At the LDA level, CdHg₂ZnTe₄ (P4̄m2, #115) (+2% biaxial strain in the (110) plane) shows a wavenumber of the lowest-lying optical phonon at the Brillouin zone centre (negative if imaginary) of 24.22 cm^-1.

According to LDA, CuAg (Fd3̄m, #227) has a wavenumber of the lowest-lying optical phonon at the Brillouin zone centre (negative if imaginary) of 68.09 cm^-1.